Simulation summary

1T-HfS2 in P-3m1, trigonal (+0.75% (0001) biaxial strain) was studied in PET-MAD-S 1.6+D3(BJ) (machine-learned potential), where its energy difference ΔE with respect to the unstrained lattice equals 1.247 meV/atom and its half-trace of the in-plane stress tensor (compression negative) equals 1.173 GPa.
rhombohedral LiNbO3 in R3c, rhombohedral (+0.5% (11-20) biaxial strain) was studied in PET-OMat-S (machine-learned potential), where its energy difference ΔE with respect to the unstrained lattice equals 0.321 meV/atom and its half-trace of the in-plane stress tensor (compression negative) equals 0.997 GPa.